Calculated properties

r²SCAN run on Pm3Pd20P6 in Fm-3m, No. 225 finished: mean linear thermal expansion at 300 K in the full quasi-harmonic approximation by r2SCAN = 15.8 10⁻⁶/K, share of the positive part of the expansion at 300 K that modes with a negative Grüneisen parameter cancel, by r2SCAN = 0.00 %
r²SCAN run on L12 Cu3Zn finished: mean linear thermal expansion at 300 K in the full quasi-harmonic approximation by r2SCAN = 17.8 10⁻⁶/K, share of the positive part of the expansion at 300 K that modes with a negative Grüneisen parameter cancel, by r2SCAN = 0.00 %, product of Young's modulus and the square of r2SCAN's mean linear expansion at 300 K = 33.3 J/(m³ K²)
r²SCAN run on Mg3Ta6O11 in P-3m1, No. 164 finished: mean linear thermal expansion at 300 K in the full quasi-harmonic approximation by r2SCAN = 5.4 10⁻⁶/K, share of the positive part of the expansion at 300 K that modes with a negative Grüneisen parameter cancel, by r2SCAN = 1 %, ratio of the lattice thermal conductivity to the linear expansion at 300 K in r2SCAN = 3.23 MW/m
r²SCAN run on CaVO2 in R-3m, No. 166 finished: mean linear thermal expansion at 300 K in the full quasi-harmonic approximation by r2SCAN = 9.4 10⁻⁶/K, share of the positive part of the expansion at 300 K that modes with a negative Grüneisen parameter cancel, by r2SCAN = 0.00 %
r²SCAN run on ZrMo2N4 in Cc, No. 9 finished: mean linear thermal expansion at 300 K in the full quasi-harmonic approximation by r2SCAN = 3.8 10⁻⁶/K, share of the positive part of the expansion at 300 K that modes with a negative Grüneisen parameter cancel, by r2SCAN = 0.00 %, ratio of the lattice thermal conductivity to the linear expansion at 300 K in r2SCAN = 5.40 MW/m
r²SCAN run on HfTaNi in P4/mbm, No. 127 finished: mean linear thermal expansion at 300 K in the full quasi-harmonic approximation by r2SCAN = 8.9 10⁻⁶/K, share of the positive part of the expansion at 300 K that modes with a negative Grüneisen parameter cancel, by r2SCAN = 0.00 %, thermal stress on silicon for each kelvin (from the expansion by r2SCAN) = 1.19 MPa/K
r²SCAN run on MnAg4 in I4/m, No. 87 finished: mean linear thermal expansion at 300 K in the full quasi-harmonic approximation by r2SCAN = 22.0 10⁻⁶/K, share of the positive part of the expansion at 300 K that modes with a negative Grüneisen parameter cancel, by r2SCAN = 0.00 %, mismatch between 21 × 10⁻⁶/K and the mean linear thermal expansion at 300 K by r2SCAN = 2.0 10⁻⁶/K
r²SCAN run on Hf3TiAl3 in P6mm, No. 183 finished: mean linear thermal expansion at 300 K in the full quasi-harmonic approximation by r2SCAN = 8.0 10⁻⁶/K, share of the positive part of the expansion at 300 K that modes with a negative Grüneisen parameter cancel, by r2SCAN = 0.00 %
r²SCAN run on Cu3Sn in P63/mmc, No. 194 finished: mean linear thermal expansion at 300 K in the full quasi-harmonic approximation by r2SCAN = 22.2 10⁻⁶/K, share of the positive part of the expansion at 300 K that modes with a negative Grüneisen parameter cancel, by r2SCAN = 0.00 %; vs expt.: Cu3Sn (orthorhombic, Cmcm): linear thermal expansion coefficient 18.2 10⁻⁶/K (298 to 333 K)
r²SCAN run on LaBeB3O7 in Pc, No. 7 finished: mean linear thermal expansion at 300 K in the full quasi-harmonic approximation by r2SCAN = 7.2 10⁻⁶/K, share of the positive part of the expansion at 300 K that modes with a negative Grüneisen parameter cancel, by r2SCAN = 0.00 %
r²SCAN run on Al3BS6 in P63, No. 173 finished: mean linear thermal expansion at 300 K in the full quasi-harmonic approximation by r2SCAN = 6.2 10⁻⁶/K, share of the positive part of the expansion at 300 K that modes with a negative Grüneisen parameter cancel, by r2SCAN = 3 %
r²SCAN run on ScNb3O6 in P6322 finished: mean linear thermal expansion at 300 K in the full quasi-harmonic approximation by r2SCAN = 6.0 10⁻⁶/K, share of the positive part of the expansion at 300 K that modes with a negative Grüneisen parameter cancel, by r2SCAN = 0.00 %, ratio of the lattice thermal conductivity to the linear expansion at 300 K in r2SCAN = 4.41 MW/m
r²SCAN run on PaMnC2 in P4/nmm, No. 129 finished: mean linear thermal expansion at 300 K in the full quasi-harmonic approximation by r2SCAN = 7.5 10⁻⁶/K, share of the positive part of the expansion at 300 K that modes with a negative Grüneisen parameter cancel, by r2SCAN = 0.00 %
r²SCAN run on WRu3 in P63/mmc, No. 194 finished: mean linear thermal expansion at 300 K in the full quasi-harmonic approximation by r2SCAN = 7.1 10⁻⁶/K, share of the positive part of the expansion at 300 K that modes with a negative Grüneisen parameter cancel, by r2SCAN = 0.00 %, thermal stress on silicon for each kelvin (from the expansion by r2SCAN) = 2.57 MPa/K
r²SCAN run on LiZn3 in Pnma, No. 62 finished: mean linear thermal expansion at 300 K in the full quasi-harmonic approximation by r2SCAN = 35.2 10⁻⁶/K, share of the positive part of the expansion at 300 K that modes with a negative Grüneisen parameter cancel, by r2SCAN = 0.00 %, product of Young's modulus and the square of r2SCAN's mean linear expansion at 300 K = 73.9 J/(m³ K²)
r²SCAN run on LaAlTeO6 in P312, No. 149 finished: mean linear thermal expansion at 300 K in the full quasi-harmonic approximation by r2SCAN = 4.2 10⁻⁶/K, share of the positive part of the expansion at 300 K that modes with a negative Grüneisen parameter cancel, by r2SCAN = 10 %, ratio of the lattice thermal conductivity to the linear expansion at 300 K in r2SCAN = 2.02 MW/m